Simulation summary

DFT (r2SCAN) gives TaAu3 in #187 a density of states within about 0.2 eV of the Fermi level of 0.422 states/eV per atom, a mean Fermi velocity of 6.463 10⁵ m/s, a Drude plasma energy (mean over directions) of 5.683 eV, a Drude plasma energy (in the basal plane) of 6.123 eV, a Drude plasma energy (along c) of 4.679 eV and a resistivity times mean free path, ρλ (mean over directions) of 11.39 10⁻¹⁶ Ω m². DFT (r2SCAN) gives SrSnF6 in #225 an energy of formation of -3.32 eV/atom. DFT (r2SCAN) predicts that TiNiCoAl in F-43m (remark: doubtful: a missing or small moment may come from starting with too little spin, or none) has an energy of formation of -0.56 eV/atom. DFT-PBEsol predicts that MgCd3S2Se2 in #160 (under 3 GPa pressure) has a volume of 24.6 Å³/atom. DFT-PBEsol gives Y3Pd2Zn in #123 a density of states within about 0.2 eV of the Fermi level of 0.667 states/eV per atom, a shear modulus (Hill average) of 35.53 GPa, a Young's modulus (Hill average) of 93.83 GPa, an elastic constant C11 of 130.6 GPa, an elastic constant C12 of 75.66 GPa and an elastic constant C13 of 61.33 GPa. v2-sregTM predicts that B4PAsSb2 in #160 has a mean electron mass of 0.32 m_e. DFT (r2SCAN) predicts that NaAsS2 in #15 has a hole mass (harmonic mean over directions) of 1.054 m_e, a shear modulus (Hill average) of 15.74 GPa, a Young's modulus (Hill average) of 39.47 GPa, a Poisson's ratio (Hill average) of 0.254 and a longitudinal speed of sound in a polycrystal of 4.005 km/s. r²SCAN+D3(BJ)-ATM predicts that Rb2H2Te in #15 has an energy of formation of -0.75 eV/atom. hybrid DFT (HSE06) predicts that LaAuGa6 in #123 (+2% equibiaxial strain in (100)) has a volume of 20.1 Å³/atom. DFT (r2SCAN) predicts that Rb2Li2TeSe in #74 has an energy of formation of -1.31 eV/atom. DFT-PBEsol gives MgY2ScC in #123 a calculated band gap of 0.00 eV. DFT-PBEsol predicts that Mn2CSb in #194 has a volume of 12.7 Å³/atom. PBEsol+SOC gives BaCoIrO6 in P312 (remark: doubtful: it includes the strain energy of another functional's geometry) an energy of mixing from BaIr2O6 and BaCo2O6 in the P-31m structure of -44.98 meV/atom. PET-MAD-S 1.6+D3(BJ) (machine-learned potential) predicts that LaClBrI in #160 (remark: without LO-TO splitting) has a top optical phonon of 271 cm-1. DFT (r2SCAN) predicts that TaFeRh2 in #123 (remark: doubtful) has a lowest optical phonon at the zone centre (negative if imaginary) of 134.3 cm⁻¹. PET-MAD-S 1.6+D3(BJ) (machine-learned potential) predicts that AlNbO4 in #13 (-1% equibiaxial strain in (100)) has an energy relative to the unstrained cell of 2.078 meV/atom and a mean in-plane stress, positive in tension of -3.264 GPa. vdW-DF3-opt1 predicts that KAlSbH in #160 (-1% equibiaxial strain in (0001)) has a mean in-plane stress, positive in tension of -0.900 GPa. DFT (LDA) predicts that Na2MgCl4 in #65 has an energy of formation of -2.25 eV/atom. GW (G0W0 from PBEsol) predicts that tetragonal scheelite BiVO4 in #88 (+2% equibiaxial strain in (001)) has a calculated smallest direct gap of 3.615 eV. rVV10 predicts that GaTe in #8 has a lattice constant a of 7.215 Å, a lattice constant b of 4.172 Å, a lattice constant c of 8.732 Å, a density of 5.190 g/cm³, a mean distance to the nearest neighbour of 2.601 Å and a mean distance from Te to its 3 nearest neighbours of 2.725 Å. As measured, GaTe (monoclinic, C2/m) has a density of 5.44 g/cm³. DFT-PBEsol predicts that tetragonal BaO2 (applied [001]–[110] shear of +1.2%) has a static permittivity of 16.1. Measurements on unstrained BaO2 (C11, I4/mmm) find a static permittivity of 10.7 (at 2 MHz). PET-MAD-S 1.6 (machine-learned potential) predicts that NiGe in #59 (constrained to the NiSi lattice) has a lowest optical phonon at the zone centre (negative if imaginary) of 136.4 cm⁻¹. DFT (r2SCAN) gives NbRh2Al3 in #123 (+1% equibiaxial strain in (001)) a density of states within about 0.2 eV of the Fermi level of 0.376 states/eV per atom, an energy relative to the unstrained cell of 2.559 meV/atom and a mean in-plane stress, positive in tension of 2.755 GPa. PET-MAD-S 1.6 (machine-learned potential) gives GaAlB3N5 in #160 (under 20 GPa pressure) a mean lattice thermal conductivity at 300 K of 101.0 W/(m K), a lattice thermal conductivity across the c axis at 300 K of 132.2 W/(m K) and a mean lattice thermal conductivity at 300 K with a single isotope of each element of 111.1 W/(m K).